First-principles data

PET-MAD-S 1.6 (machine-learned potential) predicts that orthorhombic Ag3In (Pmm2) (remark: without LO-TO splitting) has a top optical phonon of 157 cm⁻¹.